First-principles data

According to LDA (VWN), O3-NaCoO2 (space group R-3m) (at 20 GPa) has a computed band gap of 0.9 eV.
According to DFT (PBEsol), HfO₄Si (space group F4̄3m) has a computed band gap of 4.9 eV. As measured, HfO4Si (amorphous) has a band gap of 6.0 eV.